With PET-OMAD-S (machine-learned potential), we obtain for Cs₂KRbSe₄Te₂ (#8) a S-wave velocity of the polycrystalline material of 1.511 km/s and a Debye temperature derived from elastic moduli of 153.6 K.
With PBEsol, we obtain for a Re-for-W substitution (Re(W)) in W₄Mo₅ intermetallic (#139) (on 1 of 12 sublattice sites) an energy of substitution of 0.16 eV.